Simulation summary

* zeta′-Ag2Ga(11-21): RPBE (remark: relaxed again to a volume 8% larger than its try's) adsorption energy of atomic oxygen at the GGA-RPBE level 0.97 eV, CO adsorption energy (RPBE) 0.01 eV, ΔE(*O) − ΔE(*CO) (GGA-RPBE) 0.96 eV
* rhombohedral cesium yttrium hafnium oxide (CsY3Hf2O9) (R-3m, rhombohedral): r²SCAN+rVV10 calculated density 6.88 g/cc, decomposition energy ΔE_d (compound minus competing phases) 64 meV atom⁻¹, E_coh per atom 7.15 eV/atom
* rhombohedral magnesium scandium nitride (Mg3Sc5N7) (R3m, rhombohedral): r²SCAN total magnetic moment per atom 0.00 Bohr magnetons per atom
* CaCoSi (Pnma): r²SCAN maximum local magnetic moment 1.03 μ_B, magnetic polarization J 0.00 T, unsigned degree of spin polarisation at E_F 0.00 %, energy advantage of parallel spin alignment over the best alternative arrangement -27 meV per magnetic atom